Within r²SCAN, AgPoF6 [Fm-3m] is found to have a bare intraband plasma frequency ħω_p of 2.50 eV, a position of the lowest plasmon resonance of 2.05 eV, an interband threshold energy Eib of 0.42 eV, an above-plasmon transparency window width of 3.36 eV, a −ε1/ε2 at 633 nm of 1.3 and a solar absorptance of an opaque sample of 49 %.
α-uranium sesquinitride was studied in r²SCAN, where its bare intraband plasma frequency ħω_p equals 0.50 eV, its position of the lowest plasmon resonance equals 17.24 eV, its solar absorptance of an opaque sample equals 70 %, its luminous transmittance T_lum for a 10 nm thin film equals 63 % and its mean interband ε″ (800–2500 nm) equals 9.8.
LaPdPtGa [P-6m2] was studied in r²SCAN, where its bare intraband plasma frequency ħω_p equals 4.64 eV, its unscreened plasma energy (minimum over polarisation directions) equals 3.54 eV, its position of the lowest plasmon resonance equals 12.18 eV, its −ε1/ε2 at 633 nm equals 0.35, its solar absorptance of an opaque sample equals 40 % and its luminous transmittance T_lum for a 10 nm thin film equals 43 %.
ordered SrSn0.25Si0.75 [Pmm2, No. 25] was studied in r²SCAN, where its bare intraband plasma frequency ħω_p equals 2.25 eV, its unscreened plasma energy (minimum over polarisation directions) equals 1.08 eV, its position of the lowest plasmon resonance equals 11.86 eV, its solar absorptance of an opaque sample equals 63 %, its luminous transmittance T_lum for a 10 nm thin film equals 30 % and its width of the energy range where the principal components of Re ε differ in sign equals 0.00 eV.
Ca2NiPd3Sn4 [P-4m2, No. 115] was studied in r²SCAN, where its bare intraband plasma frequency ħω_p equals 5.03 eV, its unscreened plasma energy (minimum over polarisation directions) equals 3.29 eV, its position of the lowest plasmon resonance equals 12.68 eV, its −ε1/ε2 at 633 nm equals 0.90, its solar absorptance of an opaque sample equals 33 % and its luminous transmittance T_lum for a 10 nm thin film equals 40 %.
Within r²SCAN, CaAg2Zn4 [I4/mmm, No. 139] is found to have a bare intraband plasma frequency ħω_p of 5.45 eV, an unscreened plasma energy (minimum over polarisation directions) of 5.18 eV, a position of the lowest plasmon resonance of 10.73 eV, a −ε1/ε2 at 633 nm of 0.41, a solar absorptance of an opaque sample of 32 % and a luminous transmittance T_lum for a 10 nm thin film of 28 %.
Within r²SCAN, Ir4Zn [I4/m] is found to have a bare intraband plasma frequency ħω_p of 3.39 eV, an unscreened plasma energy (minimum over polarisation directions) of 3.32 eV, a −ε1/ε2 at 633 nm of 0.13, a solar absorptance of an opaque sample of 30 %, a luminous transmittance T_lum for a 10 nm thin film of 7 % and a width of the energy range where the principal components of Re ε differ in sign of 0.00 eV.
Ta4W3Mn [P4/mmm, No. 123] was studied in r²SCAN, where its bare intraband plasma frequency ħω_p equals 6.48 eV, its unscreened plasma energy (minimum over polarisation directions) equals 5.50 eV, its position of the lowest plasmon resonance equals 23.88 eV, its −ε1/ε2 at 633 nm equals 0.06, its solar absorptance of an opaque sample equals 37 % and its luminous transmittance T_lum for a 10 nm thin film equals 23 %.
Sr3In4Ga2 [C2/m] was studied in r²SCAN, where its bare intraband plasma frequency ħω_p equals 2.64 eV, its unscreened plasma energy (minimum over polarisation directions) equals 2.05 eV, its position of the lowest plasmon resonance equals 11.02 eV, its solar absorptance of an opaque sample equals 43 %, its luminous transmittance T_lum for a 10 nm thin film equals 18 % and its width of the energy range where the principal components of Re ε differ in sign equals 0.00 eV.
SrAgAu2Ga2 [P-3m1] was studied in r²SCAN, where its bare intraband plasma frequency ħω_p equals 6.07 eV, its unscreened plasma energy (minimum over polarisation directions) equals 3.12 eV, its position of the lowest plasmon resonance equals 11.33 eV, its −ε1/ε2 at 633 nm equals 0.30, its solar absorptance of an opaque sample equals 35 % and its luminous transmittance T_lum for a 10 nm thin film equals 27 %.
Within r²SCAN, ScAg4In [F-43m] is found to have a bare intraband plasma frequency ħω_p of 1.58 eV, a position of the lowest plasmon resonance of 9.17 eV, a −ε1/ε2 at 633 nm of 0.68, a solar absorptance of an opaque sample of 29 %, a luminous transmittance T_lum for a 10 nm thin film of 18 % and a mean interband ε″ (800–2500 nm) of 68.
Within r²SCAN, LaRh3 [R-3m, No. 166] is found to have a bare intraband plasma frequency ħω_p of 3.64 eV, an unscreened plasma energy (minimum over polarisation directions) of 3.15 eV, a position of the lowest plasmon resonance of 10.43 eV, a −ε1/ε2 at 633 nm of 0.34, a solar absorptance of an opaque sample of 35 % and a luminous transmittance T_lum for a 10 nm thin film of 18 %.
Mg2VRh3 [Cmmm, No. 65] was studied in r²SCAN, where its bare intraband plasma frequency ħω_p equals 2.45 eV, its unscreened plasma energy (minimum over polarisation directions) equals 2.36 eV, its position of the lowest plasmon resonance equals 14.72 eV, its solar absorptance of an opaque sample equals 41 %, its luminous transmittance T_lum for a 10 nm thin film equals 14 % and its width of the energy range where the principal components of Re ε differ in sign equals 0.00 eV.
Mg2Pd2In [R-3m] was studied in r²SCAN, where its bare intraband plasma frequency ħω_p equals 6.98 eV, its unscreened plasma energy (minimum over polarisation directions) equals 5.52 eV, its position of the lowest plasmon resonance equals 11.89 eV, its −ε1/ε2 at 633 nm equals 1.4, its solar absorptance of an opaque sample equals 32 % and its luminous transmittance T_lum for a 10 nm thin film equals 53 %.
CaMgIn [P4/nmm, No. 129] was studied in r²SCAN, where its bare intraband plasma frequency ħω_p equals 4.33 eV, its unscreened plasma energy (minimum over polarisation directions) equals 1.97 eV, its position of the lowest plasmon resonance equals 10.97 eV, its −ε1/ε2 at 633 nm equals 0.67, its solar absorptance of an opaque sample equals 36 % and its luminous transmittance T_lum for a 10 nm thin film equals 29 %.
Within r²SCAN, La2BiO2 [I4/mmm, No. 139] is found to have a bare intraband plasma frequency ħω_p of 4.14 eV, an unscreened plasma energy (minimum over polarisation directions) of 0.16 eV, a position of the lowest plasmon resonance of 2.02 eV, an above-plasmon transparency window width of 0.61 eV, a solar absorptance of an opaque sample of 52 % and a luminous transmittance T_lum for a 10 nm thin film of 92 %.
MgNiSn2 [Cmcm] was studied in r²SCAN, where its bare intraband plasma frequency ħω_p equals 5.04 eV, its unscreened plasma energy (minimum over polarisation directions) equals 4.62 eV, its position of the lowest plasmon resonance equals 14.19 eV, its −ε1/ε2 at 633 nm equals 0.27, its solar absorptance of an opaque sample equals 35 % and its luminous transmittance T_lum for a 10 nm thin film equals 19 %.
Within r²SCAN, Sr5CaMg6 [Immm, No. 71] is found to have a bare intraband plasma frequency ħω_p of 4.16 eV, an unscreened plasma energy (minimum over polarisation directions) of 3.93 eV, a position of the lowest plasmon resonance of 9.31 eV, a −ε1/ε2 at 633 nm of 0.39, a solar absorptance of an opaque sample of 34 % and a luminous transmittance T_lum for a 10 nm thin film of 38 %.
cubic LaNiO3 was studied in r2SCAN+U, where its bare intraband plasma frequency ħω_p equals 3.45 eV, its position of the lowest plasmon resonance equals 10.31 eV, its solar absorptance of an opaque sample equals 68 %, its luminous transmittance T_lum for a 10 nm thin film equals 78 % and its mean interband ε″ (800–2500 nm) equals 5.1.
MgRh3B [Pm-3m, No. 221] was studied in r²SCAN, where its bare intraband plasma frequency ħω_p equals 4.52 eV, its position of the lowest plasmon resonance equals 12.13 eV, its solar absorptance of an opaque sample equals 41 %, its luminous transmittance T_lum for a 10 nm thin film equals 15 % and its mean interband ε″ (800–2500 nm) equals 25.
Within r²SCAN, Ba2Pd6As3 [P-62m, No. 189] is found to have a bare intraband plasma frequency ħω_p of 2.44 eV, an unscreened plasma energy (minimum over polarisation directions) of 2.30 eV, a position of the lowest plasmon resonance of 11.07 eV, a solar absorptance of an opaque sample of 48 %, a luminous transmittance T_lum for a 10 nm thin film of 30 % and a width of the energy range where the principal components of Re ε differ in sign of 0.00 eV.
Zr4NiPd [P4/mcc, No. 124] was studied in r²SCAN, where its bare intraband plasma frequency ħω_p equals 2.57 eV, its position of the lowest plasmon resonance equals 15.65 eV, its −ε1/ε2 at 633 nm equals 0.40, its solar absorptance of an opaque sample equals 35 %, its luminous transmittance T_lum for a 10 nm thin film equals 24 % and its width of the energy range where the principal components of Re ε differ in sign equals 0.00 eV.
Within r²SCAN, YMg2Au4Al [R-3m] is found to have a bare intraband plasma frequency ħω_p of 5.73 eV, an unscreened plasma energy (minimum over polarisation directions) of 5.61 eV, a position of the lowest plasmon resonance of 11.95 eV, a −ε1/ε2 at 633 nm of 0.66, a solar absorptance of an opaque sample of 28 % and a luminous transmittance T_lum for a 10 nm thin film of 24 %.
Within r²SCAN, Ta3Al3C [Fd-3m] is found to have a bare intraband plasma frequency ħω_p of 2.90 eV, a position of the lowest plasmon resonance of 19.89 eV, a solar absorptance of an opaque sample of 45 %, a luminous transmittance T_lum for a 10 nm thin film of 22 % and a mean interband ε″ (800–2500 nm) of 36.
Hf2ZrAg [P4/mmm, No. 123] was studied in r²SCAN, where its bare intraband plasma frequency ħω_p equals 3.38 eV, its unscreened plasma energy (minimum over polarisation directions) equals 2.93 eV, its position of the lowest plasmon resonance equals 13.61 eV, its −ε1/ε2 at 633 nm equals 0.21, its solar absorptance of an opaque sample equals 38 % and its luminous transmittance T_lum for a 10 nm thin film equals 20 %.
Within r²SCAN, Ca2MgIr2Sn3 [Cm, No. 8] is found to have a bare intraband plasma frequency ħω_p of 3.79 eV, an unscreened plasma energy (minimum over polarisation directions) of 2.93 eV, a position of the lowest plasmon resonance of 14.65 eV, a solar absorptance of an opaque sample of 46 %, a luminous transmittance T_lum for a 10 nm thin film of 35 % and a width of the energy range where the principal components of Re ε differ in sign of 0.00 eV.
ScZrFeCu [F-43m, No. 216] was studied in r²SCAN, where its bare intraband plasma frequency ħω_p equals 4.83 eV, its position of the lowest plasmon resonance equals 13.92 eV, its −ε1/ε2 at 633 nm equals 0.29, its solar absorptance of an opaque sample equals 42 %, its luminous transmittance T_lum for a 10 nm thin film equals 35 % and its mean interband ε″ (800–2500 nm) equals 30.
Ca4Ni3Zn [Pmm2] was studied in r²SCAN, where its bare intraband plasma frequency ħω_p equals 3.10 eV, its unscreened plasma energy (minimum over polarisation directions) equals 1.95 eV, its position of the lowest plasmon resonance equals 6.14 eV, its −ε1/ε2 at 633 nm equals 0.23, its solar absorptance of an opaque sample equals 42 % and its luminous transmittance T_lum for a 10 nm thin film equals 32 %.
Within r²SCAN, CaZn3 [R-3m, No. 166] is found to have a bare intraband plasma frequency ħω_p of 5.27 eV, an unscreened plasma energy (minimum over polarisation directions) of 5.04 eV, a position of the lowest plasmon resonance of 11.62 eV, a −ε1/ε2 at 633 nm of 1.4, a solar absorptance of an opaque sample of 26 % and a luminous transmittance T_lum for a 10 nm thin film of 32 %.
Within r²SCAN, PdPt4Sb2 [P4/mmm, No. 123] is found to have a bare intraband plasma frequency ħω_p of 5.06 eV, an unscreened plasma energy (minimum over polarisation directions) of 4.76 eV, a position of the lowest plasmon resonance of 14.69 eV, a solar absorptance of an opaque sample of 39 %, a luminous transmittance T_lum for a 10 nm thin film of 17 % and a width of the energy range where the principal components of Re ε differ in sign of 0.00 eV.
ordered ZnGa0.5Al0.5 [P4/mmm, No. 123] was studied in r²SCAN, where its bare intraband plasma frequency ħω_p equals 11.75 eV, its unscreened plasma energy (minimum over polarisation directions) equals 11.36 eV, its position of the lowest plasmon resonance equals 13.98 eV, its −ε1/ε2 at 633 nm equals 0.98, its solar absorptance of an opaque sample equals 12 % and its luminous transmittance T_lum for a 10 nm thin film equals 7 %.
Within r²SCAN, Ca2ScRh5B2 [P4/mbm, No. 127] is found to have a bare intraband plasma frequency ħω_p of 4.01 eV, an unscreened plasma energy (minimum over polarisation directions) of 3.92 eV, a position of the lowest plasmon resonance of 12.53 eV, a −ε1/ε2 at 633 nm of 0.10, a solar absorptance of an opaque sample of 43 % and a luminous transmittance T_lum for a 10 nm thin film of 33 %.